Relaxed structures from a DFT study of interstitial N near the interface of amorphous HfO2 on amorphous In3GaZn2O8

They can include metastable forms and reference structures, such as a clean host or a free molecule. Learned potentials proposed many of the starting structures, and made any amorphous part.

A periodic cell (Ga10Hf40In30NO160Zn20, charge -1), relaxed in HSE06:
261
Lattice="11 0 0 0 11 0 0 0 26.6804" pbc="T T T"
O 6.042 8.201 0.013
In 1.714 9.218 0.197
N 4.168 5.527 0.274
O 5.082 4.392 0.486
O 5.098 10.893 0.531
O 3.436 8.217 0.688
Ga 0.772 4.052 0.78
In 9.566 1.803 0.946
O 10.446 5.421 0.903
Zn 5.124 1.796 1.092
O 0.36 7.754 1.106
O 7.474 9.615 1.501
O 7.122 5.513 1.558
Zn 6.972 7.559 1.717
In 9.657 9.405 1.802
O 0.71 10.187 1.83
In 1.873 0.942 1.885
O 0.522 2.531 1.88
O 1.842 4.976 2.048
In 4.756 9.461 1.956
In 3.64 6.459 2.082
Zn 7.195 0.365 2.28
Zn 5.928 4.192 2.35
O 8.873 7.481 2.314
O 3.564 2.126 2.38
O 6.463 2.313 2.431
Ga 0.71 6.438 2.419
O 9.218 0.409 2.482
In 8.928 5.264 2.457
O 9.157 3.2 2.819
O 5.278 7.633 2.852
O 3.068 10.417 2.924
O 2.108 7.353 3.231
Zn 3.048 3.779 3.293
O 4.609 5.016 3.486
O 5.739 10.702 3.533
O 10.589 5.809 3.73
In 1.523 9.242 3.712
Zn 4.181 0.838 3.822
Zn 7.707 2.441 3.954
In 0.007 3.457 4.027
O 10.357 9.2 3.967
O 0.644 1.359 4.322
O 7.913 5.623 4.336
In 9.936 0.197 4.519
In 9.169 7.457 4.533
In 5.725 6.545 4.707
O 1.903 3.906 4.829
O 7.975 0.674 4.939
O 7.195 8.081 4.952
In 6.586 9.941 5.319
O 3.461 1.31 5.495
O 7.066 3.086 5.696
O 9.812 3.665 5.705
O 3.799 6.881 5.731
O 1.839 9.258 5.771
Ga 8.102 4.641 5.897
In 1.511 1.205 6.245
In 2.596 5.233 6.251
O 6.276 5.472 6.396
O 4.709 9.706 6.351
O 10.645 0.06 6.537
O 9.855 7.89 6.483
Ga 3.331 8.452 6.551
Ga 4.229 0.407 6.909
In 7.617 1.421 6.946
Zn 5.494 3.588 6.888
Zn 0.246 9.17 6.913
O 7.41 10.365 7.209
O 5.549 1.564 7.408
O 3.805 4.207 7.535
O 8.773 5.283 7.524
O 1.019 5.506 7.517
In 10.567 3.974 7.695
O 2.712 0.32 7.921
Ga 9.135 7.042 7.901
O 0.84 2.261 7.953
O 9.057 2.29 8.1
Zn 6.392 6.036 8.194
O 2.855 8.096 8.307
In 10.311 0.57 8.57
O 7.537 7.558 8.746
O 6.324 4.061 8.845
O 0.466 9.738 8.843
Zn 1.469 6.728 8.991
In 7.018 9.662 9.088
O 10.385 7.017 9.272
Zn 5.407 1.313 9.411
Zn 2.145 1.928 9.364
In 2.603 9.8 9.512
In 4.307 4.455 9.558
O 4.981 10.383 9.595
O 9.033 10.032 9.743
O 7.268 1.229 9.752
In 8.017 3.339 9.754
O 10.039 4.222 9.813
O 5.282 6.404 9.848
O 3.986 2.448 9.925
Ga 10.495 8.786 10.247
O 2.668 5.652 10.269
O 10.423 1.188 10.527
O 1.295 8.01 10.721
O 2.311 0.438 10.757
Ga 9.802 5.902 10.771
In 7.013 7.054 10.993
In 3.788 7.191 11.108
In 8.52 0.567 11.25
O 1.652 2.955 11.217
O 8.014 5.266 11.172
O 6.623 9.065 11.154
O 9.163 7.657 11.332
Ga 5.14 10.118 11.547
In 10.611 3.023 11.582
O 3.541 9.136 11.571
Zn 0.748 0.376 11.849
O 8.517 2.694 11.775
In 3.56 1.908 11.949
O 4.04 4.057 12.14
In 2.036 4.785 12.119
O 10.804 9.684 12.098
O 5.414 0.863 12.248
O 10.881 5.239 12.172
O 5.4 6.759 12.559
In 1.336 8.327 12.788
Zn 8.06 4.213 12.9
O 8.054 10.685 13.023
In 9.126 8.791 13.086
O 10.836 1.517 13.167
O 2.593 6.593 13.205
Ga 4.984 5.102 13.272
O 2.635 1.005 13.605
O 5.199 9.837 13.684
O 6.406 4.106 13.799
O 10.705 7.504 13.869
O 1.238 3.945 13.974
Zn 5.868 8.038 14.031
O 7.732 7.739 14.1
Hf 6.369 0.385 14.217
O 9.215 4.6 14.408
Hf 10.983 5.596 14.373
Zn 3.387 10.36 14.377
Zn 9.799 0.742 14.702
Hf 1.195 2.042 14.693
O 2.231 8.771 14.687
O 4.343 5.305 15.016
O 5.232 1.923 15.086
Hf 3.158 6.99 15.344
O 8.097 0.406 15.391
O 0.521 10.981 15.404
Zn 8.29 6.742 15.587
O 10.439 2.438 15.68
O 4.892 7.994 15.727
Hf 5.85 3.888 15.765
O 1.491 5.945 15.835
O 2.472 2.379 16.241
O 5.859 10.745 16.191
O 10.002 5.954 16.254
O 7.51 2.788 16.36
Hf 9.253 3.882 16.428
O 6.997 5.424 16.387
O 3.154 10.688 16.354
Hf 1.355 9.741 16.676
Hf 4.36 1.224 16.827
O 7.64 7.937 17.082
Hf 7.826 0.903 17.313
O 4.688 3.399 17.345
O 2.529 7.825 17.308
O 10.821 8.271 17.34
Hf 5.833 8.957 17.299
O 0.133 4.117 17.588
Hf 0.614 6.377 17.658
O 9.54 10.675 17.662
Hf 1.988 3.279 17.934
O 8.649 4.634 18.222
O 5.959 1.281 18.278
O 9.209 2.039 18.32
Hf 9.077 8.805 18.337
Hf 7.086 6.002 18.362
O 5.311 7.313 18.418
O 7.271 10.059 18.518
O 1.366 10.617 18.495
O 3.368 1.856 18.671
O 2.182 5.173 18.695
O 4.609 9.789 18.757
O 0.844 2.089 19.063
Hf 3.497 8.061 19.22
Hf 10.486 0.516 19.299
Hf 5.209 2.966 19.42
O 6.084 4.721 19.384
Hf 10.059 3.655 19.451
O 10.675 5.847 19.512
O 8.355 7.169 19.48
O 1.466 7.701 19.741
O 10.143 9.409 19.925
Hf 2.611 0.533 20.067
Hf 6.239 10.989 20.183
O 6.793 2.219 20.483
Hf 1.533 5.763 20.636
O 3.665 6.597 20.596
O 4.545 1.052 20.739
O 9.895 1.939 20.76
O 8.725 4.45 20.77
O 2.96 9.582 20.76
O 0.742 0.106 20.996
O 0.546 3.978 20.995
O 4.288 3.717 21.096
O 7.994 10.847 21.05
Hf 9.289 6.339 21.16
Hf 0.714 9.03 21.251
O 2.313 1.919 21.579
O 5.832 9.64 21.715
O 0.116 6.973 21.858
Hf 7.423 3.406 21.959
O 8.009 7.634 22.047
Hf 0.392 2.115 22.066
Hf 4.418 5.537 22.195
O 6.432 5.162 22.369
O 2.299 5.647 22.51
Hf 4.073 2.208 22.611
Hf 7.95 9.598 22.572
Hf 4.034 9.239 22.725
O 10.088 9.368 22.743
O 2.002 8.603 22.846
O 6.097 2.272 23.146
O 8.905 5.431 23.08
O 4 0.182 23.191
O 4.83 7.347 23.208
O 8.666 2.688 23.385
O 4.094 4.102 23.611
O 0.516 0.65 23.68
O 0.278 3.213 23.787
Hf 7.295 6.595 23.761
Hf 1.378 6.897 23.798
O 8.509 10.929 24.186
O 7.271 8.56 24.316
O 3.004 1.999 24.479
Hf 9.585 4.199 24.588
Hf 10.36 10.236 24.601
Hf 7.275 1.721 24.788
O 3.931 9.259 24.839
O 6.121 10.993 24.834
O 10.97 5.873 24.86
O 5.859 5.865 25.003
O 2.763 6.525 25.064
Hf 1.028 1.893 25.248
O 0.529 8.497 25.2
Hf 4.147 0.316 25.28
O 8.49 6.185 25.504
O 7.899 3.519 25.607
Hf 3.871 3.896 25.576
Hf 4.538 7.339 25.555
O 5.149 2.224 25.837
O 10.745 0.539 26.149
Hf 7.213 9.792 26.095
O 10.5 3.135 26.21
Hf 10.155 7.085 26.243
O 9.248 9.043 26.234
O 2.071 3.425 26.315
Zn 6.965 5.016 26.389
O 2.358 0.304 26.462
O 7.863 0.904 26.651

A periodic cell (Ga10Hf40In30O160Zn20), relaxed in r2SCAN:
260
Lattice="11 0 0 0 11 0 0 0 26.6804" pbc="T T T"
O 7.839 0.949 0.025
In 1.673 9.28 0.244
O 4.392 5.6 0.317
O 4.922 0.031 0.555
Ga 0.847 4.134 0.72
O 3.431 8.232 0.657
In 9.564 1.905 0.922
O 10.462 5.463 0.865
Zn 5.021 1.916 1.051
O 0.314 7.822 1.126
O 7.433 9.657 1.43
O 6.992 5.473 1.514
Zn 6.934 7.599 1.65
In 9.636 9.439 1.796
O 0.546 2.698 1.923
O 0.707 10.235 1.889
O 1.931 5.099 1.957
In 3.66 6.497 2.048
In 4.743 9.541 1.977
In 1.786 1.009 2.116
Zn 7.194 0.441 2.168
O 8.812 7.477 2.229
O 3.527 2.204 2.377
In 8.883 5.285 2.357
Ga 0.715 6.49 2.404
O 9.218 0.453 2.461
O 6.362 2.333 2.471
Zn 5.943 4.192 2.454
O 9.086 3.216 2.75
O 5.281 7.678 2.812
O 3.081 10.464 3.005
O 2.116 7.386 3.231
Zn 3.011 3.835 3.298
O 4.578 5.052 3.464
O 5.785 10.752 3.493
O 10.572 5.806 3.672
Zn 4.276 0.937 3.791
In 1.538 9.259 3.782
Zn 7.698 2.424 3.942
O 10.338 9.186 3.944
In 10.966 3.505 3.973
O 0.705 1.329 4.219
O 7.882 5.615 4.263
In 9.944 0.205 4.504
In 9.162 7.445 4.507
In 5.719 6.586 4.695
O 1.869 3.902 4.83
O 7.991 0.7 4.937
O 7.199 8.099 4.917
In 6.611 9.974 5.301
O 3.512 1.394 5.45
O 7.04 3.087 5.667
O 9.784 3.645 5.66
O 3.82 6.896 5.748
O 1.856 9.201 5.842
Ga 8.073 4.648 5.852
In 1.545 1.325 6.2
In 2.607 5.239 6.254
O 4.722 9.727 6.331
O 6.274 5.472 6.363
O 10.701 0.113 6.502
O 9.85 7.937 6.451
Ga 3.378 8.451 6.614
Ga 4.239 0.44 6.863
Zn 5.48 3.58 6.864
Zn 0.237 9.199 6.918
In 7.627 1.44 6.96
O 7.452 10.366 7.192
O 5.559 1.568 7.411
O 3.795 4.175 7.529
O 8.772 5.325 7.46
O 0.992 5.568 7.463
In 10.546 4.015 7.677
O 2.707 0.377 7.851
O 0.856 2.329 7.931
Ga 9.126 7.09 7.872
O 9.078 2.325 8.094
Zn 6.449 6.03 8.159
O 2.981 8.093 8.423
In 10.344 0.601 8.56
O 7.541 7.587 8.725
O 6.349 4.042 8.794
O 0.508 9.75 8.829
Zn 1.407 6.717 8.982
In 7.033 9.694 9.085
O 10.38 7.047 9.24
Zn 5.41 1.303 9.417
Zn 2.114 2.039 9.384
In 2.622 9.932 9.458
In 4.351 4.438 9.57
O 4.921 10.38 9.595
O 7.278 1.174 9.705
O 9.074 10.045 9.72
In 8.03 3.349 9.76
O 10.051 4.252 9.801
O 5.339 6.391 9.769
O 3.992 2.433 9.909
O 2.679 5.652 10.189
Ga 10.513 8.798 10.247
O 10.451 1.227 10.522
O 2.296 0.503 10.75
In 3.761 7.362 10.685
O 1.307 7.949 10.711
Ga 9.8 5.926 10.756
In 7.002 7.077 11.038
O 8.004 5.274 11.145
O 6.606 9.097 11.128
In 8.549 0.572 11.243
O 1.658 3.001 11.188
O 9.166 7.676 11.32
In 10.623 3.053 11.636
O 3.501 9.154 11.615
Ga 5.122 10.134 11.575
O 8.513 2.699 11.77
Zn 0.756 0.388 11.863
In 3.571 1.936 11.962
O 4.06 4.084 12.074
In 2.056 4.843 12.074
O 10.831 9.686 12.063
O 5.43 0.883 12.236
O 10.885 5.272 12.153
O 5.272 6.82 12.469
In 1.388 8.347 12.784
Zn 8.101 4.257 12.88
O 8.051 10.682 13.009
In 9.137 8.799 13.101
O 10.817 1.484 13.189
Ga 5.005 5.147 13.199
O 2.31 6.493 13.402
O 2.623 1.011 13.607
O 6.425 4.135 13.723
O 5.223 9.853 13.68
O 1.213 3.896 13.93
O 10.7 7.569 13.91
O 7.683 7.645 13.971
Zn 5.819 8.017 13.983
Hf 6.408 0.378 14.227
O 9.268 4.647 14.364
Hf 0.074 5.647 14.353
Zn 3.406 10.37 14.363
Zn 9.834 0.69 14.744
Hf 1.191 2.039 14.718
O 2.273 8.766 14.714
O 5.219 1.924 15.036
O 4.367 5.29 14.965
O 8.163 0.24 15.422
Hf 3.151 6.932 15.358
Zn 8.296 6.732 15.503
O 0.559 10.995 15.475
O 10.399 2.423 15.709
Hf 5.871 3.871 15.694
O 4.895 7.986 15.693
O 1.51 5.838 15.9
O 5.89 10.782 16.201
O 2.433 2.39 16.3
O 7.546 2.72 16.277
O 7.047 5.386 16.331
O 10.017 5.971 16.25
O 3.221 10.697 16.317
Hf 9.226 3.921 16.36
Hf 1.44 9.695 16.683
Hf 4.371 1.257 16.811
O 7.66 7.933 17.009
Hf 7.83 0.856 17.31
O 4.811 3.373 17.321
O 2.543 7.753 17.294
O 10.853 8.261 17.327
Hf 5.857 8.94 17.259
O 0.007 4.047 17.646
Hf 0.601 6.35 17.655
O 9.585 10.696 17.862
Hf 1.8 3.136 18.027
O 8.577 4.58 18.201
O 5.962 1.268 18.292
Hf 7.039 5.982 18.329
Hf 9.108 8.758 18.289
O 5.286 7.307 18.353
O 7.288 10.031 18.471
O 1.792 10.283 18.546
O 8.981 1.966 18.598
O 3.343 1.878 18.692
O 2.126 5.047 18.713
O 4.722 9.786 18.822
O 0.7 1.875 19.161
Hf 3.47 8.129 19.178
Hf 5.201 2.971 19.405
O 6.035 4.754 19.429
O 8.296 7.147 19.436
Hf 9.936 3.631 19.468
O 10.639 5.866 19.51
O 1.465 7.665 19.741
Hf 9.968 0.426 19.772
Hf 2.532 0.505 20.026
O 10.093 9.202 20.008
Hf 6.217 10.991 20.111
O 6.755 2.195 20.538
O 3.687 6.637 20.549
Hf 1.536 5.737 20.599
O 4.524 0.998 20.717
O 8.657 4.527 20.762
O 2.983 9.565 20.824
O 8.177 10.858 20.878
O 0.63 0.055 21.012
O 9.712 2.079 21.047
O 0.528 3.965 20.953
O 4.239 3.679 21.071
Hf 9.29 6.387 21.126
Hf 0.746 8.975 21.25
O 2.308 1.874 21.631
O 5.953 9.714 21.721
O 0.133 6.948 21.907
Hf 7.496 3.353 21.98
O 8 7.66 22.037
Hf 0.424 2.197 22.105
Hf 4.453 5.493 22.085
O 6.452 5.104 22.37
O 2.332 5.624 22.459
Hf 7.992 9.621 22.549
Hf 4.097 2.157 22.61
Hf 4.075 9.191 22.639
O 10.096 9.399 22.762
O 2.044 8.538 22.866
O 8.912 5.457 23.1
O 4.014 0.101 23.166
O 6.1 2.305 23.206
O 4.918 7.321 23.171
O 8.621 2.742 23.565
O 4.064 4.092 23.55
O 0.562 0.693 23.717
Hf 7.256 6.604 23.715
O 0.341 3.272 23.797
Hf 1.438 6.836 23.777
O 8.472 10.901 24.229
O 7.233 8.612 24.257
O 3.171 1.942 24.561
Hf 9.638 4.248 24.626
Hf 10.373 10.278 24.61
O 3.886 9.18 24.808
Hf 7.197 1.928 24.947
O 10.997 5.905 24.874
O 6.051 0.182 24.971
O 5.804 5.779 24.978
O 2.882 6.262 25.012
O 0.562 8.507 25.203
Hf 4.051 0.165 25.263
Hf 1.121 1.892 25.291
Hf 3.928 4.207 25.519
O 8.45 6.277 25.499
Hf 4.534 7.349 25.584
O 8.092 3.584 25.857
Hf 7.264 9.851 26.013
O 5.41 2.867 26.055
O 10.727 0.598 26.169
O 10.638 3.166 26.204
Hf 10.146 7.137 26.223
O 9.267 9.1 26.214
O 2.19 3.533 26.273
O 2.292 0.309 26.43
Zn 6.93 5.041 26.359
O 6.061 8.233 26.605
